Ni$_5$Si, (010) film, ~11 Å thick; MS1 (remark: doubtful); work function Φ: 4.24 eV
Ti$_2$Ga$_3$(100) surface (P4/m, tetragonal), film 9.3 angstroms in thickness; DFT (r2SCAN); work function Φ: 4.08 eV
Zr$_2$Ge(10$\bar{1}$0) surface (P$\bar{6}$2m, hexagonal), film 19.2 angstroms in thickness; DFT (LDA); work function Φ: 3.91 eV
Os$_2$B$_3$(10$\bar{1}$0) surface (P6$_3$/mmc, hexagonal), film 5.1 angstroms in thickness; DFT (PBEsol); work function Φ: 5.28 eV
Y$_4$CTe$_2$(001) surface (C2/m, monoclinic), film 14.6 angstroms in thickness; vdW-DF-cx; work function Φ: 2.65 eV
AgCuNiSn(010) surface (P2$_1$/m, monoclinic), film 8.6 angstroms in thickness; vdW-DF2; work function Φ: 4.83 eV
Ti2Cr2C3N (R-3m), (11-20) surface, 7.3 Å film; r2SCAN+rVV10; work function Φ: 4.34 eV
MgZrZn2 (P4/mmm), (110) surface, 10.9 Å film; r2SCAN+SOC; work function Φ: 3.86 eV
NbSn$_2$(101) surface (I4/mcm, tetragonal), film 6.5 angstroms in thickness; DFT (LDA) (remark: doubtful: the cells may differ in a second way, such as a distortion that only some of them made, so their differences needn't come from the stated change); work function Φ: 4.33 eV
V$_2$Mo$_2$Al$_3$(0001) surface (R$\bar{3}$m, rhombohedral), film 6.1 angstroms in thickness; hybrid DFT (HSE06); work function Φ: 4.33 eV
NbW, (010) film, approx. thickness: 11 Å, orientation: {100} (parent cubic basis), substitution: Mo for outermost W; hybrid DFT (HSE06); work function Φ: 3.84 eV
BiIn$_2$SbTe$_6$, In$_\text{Te}$ (q = 0) (site 4 of 6) in a sheet, periodic cell with 20 atoms; DFT (LDA) (remark: doubtful); work function Φ: 4.96 eV